Simulation summary

| Crystal | Symmetry | Case | Method | Remark | γ_surf [J m⁻²] |
|---|---|---|---|---|---|
| Cd2ZnSe3 | Cmc21 | (110) surface, 8.2 Å film | GGA-PBEsol | - | 0.31 |
| RbAu2PSe4 | I222 | (010) face, 12.0 Å film | LDA | - | 0.19 |
| AuSn3Sb | P21/c | (001) surface, 17.8 Å film | LDA | doubtful: it includes the strain energy of another functional's geometry | 0.42 |
| TiAuZn2 | Fm-3m | (110) surface, 8.7 Å film | GGA-PBEsol | - | 1.34 |
| RbBeI3 | C2/m | (001) surface, 6.0 Å film | HSE | - | 0.03 |
| Ca2Pd2Cu | Immm | (100) face, 8.5 Å film | mBEEF | doubtful: it includes the strain energy of another functional's geometry | 0.94 |
| RbGdTe4 | P4/nbm | (100) face, 6.8 Å film | HSEsol | doubtful: it includes the strain energy of another functional's geometry | 0.39 |
| V2W7 | P-3m1 | (10-10) face, 3.8 Å film | PET-MAD-S 1.6 (machine-learned potential) | - | 3.58 |